Calculated properties

S (P3121) | DFT-r2SCAN | modulus of rigidity (Hill average): 6.43 GPa | E_VRH: 16.32 GPa | second-order elastic constant C11: 7.78 GPa | second-order elastic constant C12: 2.92 GPa | second-order elastic constant C13: 5.41 GPa [measured: S (Fddd): Young's modulus 19.4 GPa; S (orthorhombic, Fddd): shear modulus 5.3 GPa (single crystal, 298 K, isotropic average)]
ZrFeP (P-62m) | SevenNet-l3i5 (machine-learned potential) | second-order elastic constant C44: 105.5 GPa | polycrystalline Poisson's ratio ν (Hill average): 0.364 | polycrystalline longitudinal sound velocity: 6.684 km s⁻¹ | speed of sound (shear waves, polycrystal): 3.088 km s⁻¹ | θD from elastic constants: 427.6 K